When LuRu (Pm3̄m) is calculated with DFT-PBEsol, the electronic DOS in a window of about ±0.2 eV centered on the Fermi energy is 1.044 states/eV per atom, the average vF is 4.951 10⁵ m/s, the VRH shear modulus G is 57.77 GPa, the Young's modulus E in the Hill approximation is 152.4 GPa, the elastic constant C11 is 231.9 GPa and the elastic constant C12 is 94.30 GPa.
We ran DFT-HSE06 on Ta₂O₅ (C2/m) ((010) plane strained biaxially by -2.25%) and found that its calculated band gap is 4.69 eV. When unstrained Ta2O5 (phase not stated) is measured, the band gap is 4.0 eV.
When MoAl₅ (P6₃22) is calculated with DFT (LDA) (remark: doubtful: it includes the strain energy of another functional's geometry), the enthalpy of formation is -0.25 eV/atom.
When Ca₂ScPd₄Ge₃ (P4̄m2) is calculated with DFT-PBEsol, the B0 is 99 GPa.